Calculated properties

At the r2SCAN level, CaLaAu4Zn2 (space group P4/mmm) shows an interband ε2 (3 eV) of 4.2 and an interband ε2 (5 eV) of 6.2.